Simulation summary

gaseous Co(O)H2, name: dihydridooxocobalt | ωB97X-D3(BJ) (remark: a species has a lower, rearranged form; the neutral has a lower form) | harmonic wavenumber (mode 1 of 6 in ascending order) 502 cm-1 | harmonic wavenumber (mode 2 of 6 in ascending order) 546 cm-1 | harmonic wavenumber (mode 3 of 6 in ascending order) 634 cm-1 | harmonic wavenumber (mode 4 of 6 in ascending order) 1062 cm-1 | harmonic wavenumber (mode 5 of 6 in ascending order) 2135 cm-1 | harmonic wavenumber (mode 6 of 6 in ascending order) 2136 cm-1
a-In–Ga–Zn–O with cation ratio In:Ga:Zn = 5:1:3, O atom (bonded to 4 In; 3.06 Å from the defect) at an O vacancy holding two H (charge 0; as two H on metals; the missing O was bonded to 3 In and 1 Ga; nearest metals Ga at 1.9 Å, In at 2.3 Å, In at 2.3 Å, In at 2.4 Å and In at 3.5 Å) | r2SCAN meta-GGA (remark: such values missed their lab check; a learned potential made the glass) | quadrupole coupling C_Q of ¹⁷O -2.15 MHz | field-gradient asymmetry η 0.64